Computed values

La2Pt4ZnSi3 in P-4m2 | r²SCAN | number of electrons in occupied 3d states per Zn atom 9.9 | barycentre of the filled part of the Zn 3d band referenced to the Fermi energy -7.62 eV | number of electrons in occupied 3p states per Si atom 2.9 | barycentre of the filled part of the Si 3p band referenced to the Fermi energy -3.83 eV
Au₃Cs₂Sb₄ in Fmmm, No. 69 | r2SCAN+rVV10 | number of electrons in occupied 5p states per Sb atom 3.7 | barycentre of the filled part of the Sb 5p band referenced to the Fermi energy -2.59 eV
Ti4Cr2In3C3 in C2/c | r²SCAN | number of electrons in occupied 3d states per Ti atom 2.8 | barycentre of the filled part of the Ti 3d band referenced to the Fermi energy -2.47 eV | number of electrons in occupied 3d states per Cr atom 5.0 | barycentre of the filled part of the Cr 3d band referenced to the Fermi energy -2.35 eV | number of electrons in occupied 5s states per In atom 1.1 | barycentre of the filled part of the In 5s band referenced to the Fermi energy -5.77 eV
NaNiIO6 in P312 | r²SCAN | number of electrons in occupied 3d states per Ni atom 7.9 | occupied Ni 3d band centre relative to the VBM -2.69 eV | number of electrons in occupied 5p states per I atom 1.4 | occupied I 5p band centre relative to the VBM -6.12 eV | number of electrons in occupied 2p states per O atom 4.9 | occupied O 2p band centre relative to the VBM -2.56 eV
Ga₂LaBr₅ in C2/c, No. 15 | r2SCAN+rVV10 | number of electrons in occupied 5d states per La atom 1.6 | number of electrons in occupied 4f states per La atom 0.2 | occupied La 4f band centre relative to the VBM -2.16 eV | number of electrons in occupied 4s states per Ga atom 1.9 | occupied Ga 4s band centre relative to the VBM -3.31 eV | number of electrons in occupied 4p states per Ga atom 1.0
Sn₆PTe₃Se₂ in C2/m, No. 12 | r2SCAN+rVV10 | number of electrons in occupied 5s states per Sn atom 1.8 | barycentre of the filled part of the Sn 5s band referenced to the Fermi energy -6.17 eV | number of electrons in occupied 5p states per Sn atom 1.9 | number of electrons in occupied 3p states per P atom 3.7 | barycentre of the filled part of the P 3p band referenced to the Fermi energy -3.23 eV | number of electrons in occupied 5s states per Te atom 1.8
Al₂₀Cr₂Y in Fd3̄m, No. 227 | r²SCAN | number of electrons in occupied 4d states per Y atom 2.5 | barycentre of the filled part of the Y 4d band referenced to the Fermi energy -3.00 eV | number of electrons in occupied 3d states per Cr atom 5.6 | barycentre of the filled part of the Cr 3d band referenced to the Fermi energy -2.26 eV | number of electrons in occupied 3p states per Al atom 2.1 | barycentre of the filled part of the Al 3p band referenced to the Fermi energy -4.43 eV
AuAg₂Ca in Cmcm, No. 63 | r²SCAN | number of electrons in occupied 4d states per Ag atom 9.9 | barycentre of the filled part of the Ag 4d band referenced to the Fermi energy -4.71 eV | number of electrons in occupied 5d states per Au atom 9.8 | barycentre of the filled part of the Au 5d band referenced to the Fermi energy -4.59 eV
SnAuPd₄ in C2/m, No. 12 | r²SCAN | number of electrons in occupied 4d states per Pd atom 9.4 | barycentre of the filled part of the Pd 4d band referenced to the Fermi energy -2.56 eV | number of electrons in occupied 5d states per Au atom 9.7 | barycentre of the filled part of the Au 5d band referenced to the Fermi energy -4.46 eV | number of electrons in occupied 5s states per Sn atom 1.4 | barycentre of the filled part of the Sn 5s band referenced to the Fermi energy -8.14 eV
Zn₄Ag₃ in I4/mmm, No. 139 | r²SCAN | number of electrons in occupied 4d states per Ag atom 9.9 | barycentre of the filled part of the Ag 4d band referenced to the Fermi energy -5.22 eV | number of electrons in occupied 3d states per Zn atom 10 | barycentre of the filled part of the Zn 3d band referenced to the Fermi energy -7.88 eV
C15H15N3O5 in P-1 | r2SCAN+rVV10 | number of electrons in occupied 2p states per C atom 2.6 | occupied C 2p band centre relative to the VBM -4.87 eV | number of electrons in occupied 1s states per H atom 0.6 | occupied H 1s band centre relative to the VBM -5.61 eV | number of electrons in occupied 2p states per O atom 4.6 | occupied O 2p band centre relative to the VBM -3.28 eV
IrMnYSi₂ in I4̄m2, No. 119 | r²SCAN | number of electrons in occupied 4d states per Y atom 2.2 | barycentre of the filled part of the Y 4d band referenced to the Fermi energy -2.97 eV | number of electrons in occupied 3d states per Mn atom 5.7 | barycentre of the filled part of the Mn 3d band referenced to the Fermi energy -3.03 eV | number of electrons in occupied 5d states per Ir atom 8.1 | barycentre of the filled part of the Ir 5d band referenced to the Fermi energy -3.62 eV